DFT results

At the r2SCAN+rVV10 level, rhombohedral scandium telluride (Sc2Te3) (R-3m) shows a magnetic moment per atom of 0.00 μB/atom.
At the r²SCAN level, monoclinic scandium hafnium lead nitride (ScHf2Pb2N2) (P2/m) shows a magnetic moment per atom of 0.00 μB/atom.
At the r²SCAN level, orthorhombic zirconium copper phosphide (ZrCu2P2) (Pnma) shows a magnetic moment per atom of 0.00 μB/atom.
According to r²SCAN, tetragonal intermetallic Ni3Pt2Ga10 (I4/mmm) has a magnetic moment per atom of 0.00 μB/atom.
According to r²SCAN, rhombohedral Hf5C3N2 (R-3m) has a magnetic moment per atom of 0.00 μB/atom.
According to r²SCAN, LiCa3Zn(PO4)3 (Cc) has a magnetic moment per atom of 0.00 μB/atom.
At the r2SCAN+U+rVV10 level, monoclinic Cu5GaRuV6O23 (P2_1) shows a magnetic moment per atom of 0.00 μB/atom.
At the r²SCAN level, orthorhombic intermetallic La6Pd3ZnSn2 (Amm2) shows a magnetic moment per atom of 0.00 μB/atom.
According to HSEsol, triclinic Ba24In15SbP32 (P1) has a magnetic moment per atom of 0.00 μB/atom.
According to r2SCAN+U, monoclinic Cr2P4O13 (P2_1/c) (remark: the magnetic order is undecided) has a magnetic moment per atom of 0.16 μB/atom.
At the r2SCAN+rVV10 level, monoclinic Li8Ge2TeSe7 (Pm) shows a magnetic moment per atom of 0.00 μB/atom.
According to r²SCAN, Ru3Pt (R-3m) has a magnetic moment per atom of 0.00 μB/atom.